DFT results

Crystal; Space group; Case; Theory; Resistivity ρ at 300 K [μΩ-cm]
RuPtAl2; P4/mmm, #123; -; GGA-PBEsol; 3
VW; Amm2; on the lattice of TiW; r²SCAN; 21